First-principles data

Crystal, Symmetry, Method, Result
KLiZrSe3, P21/m, r2SCAN+rVV10 shifted to the HSE06 gap, α_direct at λ = 589 nm 4.2 per μm; photovoltaic efficiency limit of a 0.5 μm film from direct optical transitions 21.5 %
AgV2(P2O7)2, P-1, r2SCAN+U shifted to the HSE06 gap, α_direct at λ = 589 nm 4.2 per μm
sodium calcium rhodium oxide Na3Ca2RhO6, C2/m, r2SCAN shifted to the HSE06 gap, α_direct at λ = 589 nm 0.11 per μm
cesium copper protactinium sulfide Cs2Cu2PaS4, C2/m, r2SCAN+rVV10 shifted to the HSE06 gap, α_direct at λ = 589 nm 15 per μm
AgCrO2F2, P21/m, r2SCAN+U shifted to the HSE06 gap, α_direct at λ = 589 nm 20 per μm
CsGeICl2, Cm, r2SCAN+rVV10 shifted to the HSE06 gap, α_direct at λ = 589 nm 9.5 per μm
copper platinum bromide Cu2PtBr5, P1, r2SCAN+rVV10 shifted to the HSE06 gap, α_direct at λ = 589 nm 22 per μm
rubidium gallium hafnium selenide RbGaHfSe3, P21/m, r2SCAN+rVV10 shifted to the HSE06 gap, α_direct at λ = 589 nm 10 per μm
Ag2ClF2, Fddd, r2SCAN shifted to the HSE06 gap, α_direct at λ = 589 nm 35 per μm
silver rhodium fluoride Ag5Rh2F12, C2/m, r2SCAN shifted to the HSE06 gap, α_direct at λ = 589 nm 16 per μm
strontium vanadium molybdenum oxide Sr2VMoO6, Cmme, r2SCAN+U shifted to the HSE06 gap, α_direct at λ = 589 nm 23 per μm
S2TeZr, P21/m, r2SCAN+rVV10 shifted to the HSE06 gap, α_direct at λ = 589 nm 36 per μm